Simulation summary

NaCuHgHfO4 (space group P2/c) was studied in HSE, where its calculated band gap equals 3.20 eV.

Within r²SCAN, Ti₁₂Si₁₇As₇(001) (space group Amm2, no. 38) is found to have a surface energy of 0.87 J/m².